Simulation summary

LDA gives cubic Zn₄Se₅O₃ (P4̄3m, no. 215) an average DOS within approximately ±0.4 eV of the Fermi level of 0.941 states/eV per atom.
r²SCAN predicts that Al_Fe (site 1 of 4) in trigonal Fe₂Co₃ (P3m1, no. 156) (Al doping level: 25%) has an average DOS within approximately ±0.4 eV of the Fermi level of 0.890 states/eV per atom, a spin polarisation in the vicinity of the Fermi level of -67.89 %, a net spin magnetisation per cell of 18.73 μ_B and a max. atomic spin moment ms of 2.873 μ_B.
BEEF-vdW gives neutral Hᵢ in tetragonal SrAuZnGa₂ (I4̄m2, no. 119) (supercell of 25 atoms) an average DOS within approximately ±0.4 eV of the Fermi level of 0.406 states/eV per atom.
r2SCAN+rVV10 predicts that NiAu3 (I4/mmm) has an average DOS within approximately ±0.4 eV of the Fermi level of 0.703 states/eV per atom.